crystal & space group & method & result \\
\hline
AlGaSc$_{4}$N$_{6}$ & Amm2, no. 38 & DSH & computed band gap 1.9 eV \\
RhCr$_{2}$ & Fd$\bar{3}$m, no. 227 & HSE06 hybrid DFT & bulk modulus 286 GPa \\